Simulation summary

r²SCAN+U run on trigonal AgAuF6Ni in #163 finished: electrons per atom (filled shells, F 2p) = 5.6, band centre from the valence band top (filled shells, F 2p) = -4.22 eV
r²SCAN+U run on orthorhombic Cu2O3Zn in #59 finished: electrons per atom (filled shells, Cu 3d) = 9.2, band centre from the valence band top (filled shells, Cu 3d) = -3.54 eV, electrons per atom (filled shells, Zn 3d) = 9.9, band centre from the valence band top (filled shells, Zn 3d) = -4.91 eV, electrons per atom (filled shells, O 2p) = 5.2, band centre from the valence band top (filled shells, O 2p) = -3.33 eV